Simulation summary

We ran DD-RSH-CAM on a strontium-for-carbon substitution in 4H-SiC (site 2a, first coordination shell 4 × Si, average site–Si distance 1.89 Å) and found that its distance from the Sr atom to its nearest neighbour, Si (charge +2) is 2.53 Å, its displacement of the Sr atom from the lattice site (charge +2) is 0.93 Å, its distance from the Sr atom to its nearest neighbour, Si (charge +1) is 2.52 Å, its displacement of the Sr atom from the lattice site (charge +1) is 0.90 Å, its distance from the Sr atom to its nearest neighbour, C (charge -1) is 2.51 Å and its displacement of the Sr atom from the lattice site (charge -1) is 0.89 Å.